Simulation summary

compound & symmetry & theory & mean electron effective mass [m_e] \\
\hline
RbKNaP & P6$_3$mc, no. 186 & LDA & 0.13 \\